At the r2SCAN+rVV10 level, a-Se-As (11 at.% As, balance Se) (remark: a learned potential made the glass) shows a dens. of 4.23 g cm⁻³.
At the r2SCAN+rVV10 level, a-Si:H (5 at.% H, ρ = 2.404 g/cm³) (remark: a learned potential made the glass; this method failed its lab check; its conductivities tend to be low) shows an Allen-Feldman thermal conductivity at 100 K of 0.459 W/(m K), an Allen-Feldman thermal conductivity at 150 K of 0.603 W/(m K), an Allen-Feldman thermal conductivity at 200 K of 0.687 W/(m K), an Allen-Feldman thermal conductivity at 250 K of 0.737 W/(m K), an Allen-Feldman thermal conductivity at 400 K of 0.803 W/(m K) and an Allen-Feldman thermal conductivity at 500 K of 0.821 W/(m K).
According to r2SCAN+rVV10, amorphous boron silicon oxide (Si/(B+Si) = 0.49) (remark: a learned potential made the glass) has a mass density ρ$_m$ of 2.064 g cm⁻³, a modulus of elasticity of 38.600 GPa, a mean cationic coordination number ⟨CN⟩ of 3.481, a mean bond distance of 1.509 Å and an E$_{form}$ of -2.747 eV per atom.
According to DFT-HSE06, Cu on Hf's site in amorphous HfAl2O5 (mean over sites) (remark: this method missed its lab check; a learned potential made the glass; only 3 of 6 sites gave a value) has a vertical charge transition level above the VBM, charge -1 to 0 of 0.11 eV and a vertical defect level below E$_c$, charge state -1 to 0 of 5.76 eV.
At the r2SCAN with HSE06's shift level, amorphous silicon boron aluminum lithium oxide (B/(Si+B+Al+Li) = 0.17, Al/(Si+B+Al+Li) = 0.1, Li/(Si+B+Al+Li) = 0.08) (remark: a learned potential made the glass) shows a calculated E$_g$ (Tauc) of 7.428 eV and a refractive index at 633 nm of 1.494.
According to r2SCAN+rVV10, amorphous boron aluminum silicon magnesium oxide (Al/(B+Al+Si+Mg) = 0.19, Si/(B+Al+Si+Mg) = 0.1, Mg/(B+Al+Si+Mg) = 0.06) (remark: a learned potential made the glass) has a mass density ρ$_m$ of 2.098 g cm⁻³, a modulus of elasticity of 42.890 GPa, a mean cationic coordination number ⟨CN⟩ of 3.449, a mean bond distance of 1.545 Å and an E$_{form}$ of -2.713 eV per atom.
At the DFT-r2SCAN level, amorphous Fe-Ta-B alloy (17 at.% Ta and 12 at.% B, balance Fe) (remark: a learned potential made the glass) shows a harmonic specific heat at 100 K of 0.181 J g⁻¹ K⁻¹, a harmonic specific heat at 150 K of 0.244 J g⁻¹ K⁻¹, a harmonic specific heat at 200 K of 0.279 J g⁻¹ K⁻¹, a harmonic specific heat at 250 K of 0.300 J g⁻¹ K⁻¹, a harmonic specific heat at room temperature of 0.313 J g⁻¹ K⁻¹ and a harmonic specific heat at 400 K of 0.328 J g⁻¹ K⁻¹.
At the DFT-r2SCAN level, amorphous Co-Fe-B-Ta alloy (29 at.% Fe, 21 at.% B and 5 at.% Ta, balance Co) (remark: a learned potential made the glass) shows a harmonic specific heat at 500 K of 0.435 J g⁻¹ K⁻¹ and a harmonic specific heat at 600 K of 0.443 J g⁻¹ K⁻¹.
At the r2SCAN+rVV10 level, amorphous zirconium hafnium tantalum oxide (Zr$_{0.76}$Hf$_{0.14}$Ta$_{0.1}$O$_{2.05}$) (remark: a learned potential made the glass; this method failed its lab check; its conductivities tend to be low) shows an Allen-Feldman thermal conductivity at 600 K of 1.14 W/(m K).
At the r2SCAN+rVV10 level, a-IGTO (Sn:In:Ga = 59:27:14) (remark: a learned potential made the glass) shows an average BEC of Ga of 3.06 e, an average BEC of In of 3.37 e, an average BEC of O of -2.10 e and an average BEC of Sn of 4.09 e.
At the r2SCAN+rVV10 level, amorphous tantalum tellurium oxide (Ta$_{0.2}$Te$_{0.8}$O$_{2.1}$) (remark: a learned potential made the glass) shows a dens. of 5.96 g cm⁻³.
According to r2SCAN+rVV10, amorphous hafnium aluminum lanthanum oxide (Hf$_{0.84}$Al$_{0.1}$La$_{0.06}$O$_{1.92}$) (remark: a learned potential made the glass) has a mass density ρ$_m$ of 8.903 g cm⁻³, a modulus of elasticity of 145.514 GPa, a mean cationic coordination number ⟨CN⟩ of 6.353, a mean bond distance of 2.118 Å and an E$_{form}$ of -3.696 eV per atom.